Simulation summary

1. Mn6 O8 Pb1 [#225]: PBE+U total magnetic moment per atom 1.7 μB per atom
2. Cs2 I6 Li1 Sb1 [#225], -1.5% (001) biaxial strain: HSE06@PBE computed smallest direct gap 2.852 eV
3. Ba2 Cu1 Te3 [#174]: PBE ΔH_f -0.8 eV atom⁻¹
4. RuCo3 [P-6m2]: PBEsol average volume per atom 11 A^3/atom
5. Ga3 In2 Sb5 [#119], +2.4% (001) biaxial strain: PET-OMat-S+D3(BJ) (machine-learned potential) average volume per atom 32 A^3/atom
6. Fe1 Ni4 Pt1 [#156], -0.5% (0001) biaxial strain: PBE total magnetic moment per atom 0.9 μB per atom
7. Ge5 Si3 [#156], +0.8% uniaxial deformation along [1-100]: GFN1-xTB (tight binding) computed VBM–CBM gap 0.2 eV
8. Ge3Si5 [Pm], -2.4% uniaxial strain along [100]: PBE d_max from Ge to its first coordination shell 2.483 Å, average strain perpendicular to the loading direction 0.461 %
9. Br1 Cu1 H1 Li1 [#160]: PBE lowest zone-centre optic mode frequency (negative when imaginary) 106.1 cm-1, average high-frequency dielectric constant 4.266
10. Zn2SSe [F-43m]: PET-MAD-S 1.6 (machine-learned potential) average volume per atom 21 A^3/atom
11. ZrTi3O8 [C222], -1.2% biaxial strain in the (100) plane: GFN1-xTB (tight binding) average volume per atom 11 A^3/atom
12. Ba2TiSnO6 [Fm-3m], on the lattice of Ba2ZrSnO6: PBE (remark: without LO-TO splitting) ω_max(Γ) 624 cm-1